First-principles data

Crystal & Space group & Functional & Result & experimental value \\
\hline
Ga8As7N & F-43m & DFT (r2SCAN) & calculated band gap Eg 0.00 eV & - \\
monoclinic Cr2IrSe5 & P2_1/m & PET-OMat, harmonic, on a structure that the potential relaxed and DFT didn't & frequency of the softest zone-centre optic mode with a machine-learning interatomic potential (negative when imaginary) 12 cm⁻¹; MLIP highest zone-center phonon frequency without the non-analytical correction 276 cm⁻¹; lowest cell-doubling zone-boundary phonon frequency (MLIP, imaginary modes shown as negative) 5 cm⁻¹; largest imaginary phonon frequency from a machine-learning potential (given as negative, 0 if none) 0 cm⁻¹; MLIP maximum phonon frequency 276 cm⁻¹; average vibrational frequency calculated with a machine-learned force field 165 cm⁻¹ & - \\
Gd2Zn2O5 & C2/m & DFT (r2SCAN) & E_f -2.74 eV per atom & - \\
monoclinic GdO2 & C2/m & hybrid DFT (HSE06) & calculated minimum direct band gap 5.74 eV & - \\
tetragonal Fe4N & P-4m2 & DFT (r2SCAN) & net magnetic moment μ 0.00 Bohr magnetons per atom & Fe4N (γ′, antiperovskite, Pm-3m): saturation moment per atom = 1.77 μB (0 K) \\
cubic V2MnCo3Si2 & Pn-3m & DFT (r2SCAN) & bulk elastic modulus 244 GPa & - \\
tetragonal La2Sn2Te & I4/mmm & DFT (r2SCAN) & bulk elastic modulus 55 GPa & - \\
LaCo2As2 & I4/mmm & DFT (r2SCAN) & bulk elastic modulus 100 GPa & - \\
Y4CoSi2 & P-6 & DFT (r2SCAN) & maximum atomic magnetic moment μ_max 1.41 Bohr magnetons; magnetisation μ0M 0.08 T; magnitude of the spin polarization at the Fermi level 41 %; energy advantage of parallel spin alignment over the best alternative arrangement 14 meV per magnetic atom & - \\
orthorhombic TaCo2As3 & Pnma & r²SCAN+rVV10 & maximum atomic magnetic moment μ_max 1.61 Bohr magnetons; magnetisation μ0M 0.31 T; magnitude of the spin polarization at the Fermi level 44 %; energy advantage of parallel spin alignment over the best alternative arrangement 14 meV per magnetic atom & - \\
Be13C5N2 & R3m & DFT (r2SCAN) & net magnetic moment μ 0.00 Bohr magnetons per atom & - \\
orthorhombic NaAgCuAuS2 & Pbcm & DFT (r2SCAN) & crystal density 6.40 g/cm³; signed distance to the hull of all other phases (positive above) 25 meV/atom; cohesive energy (E_coh) 3.35 eV per atom & - \\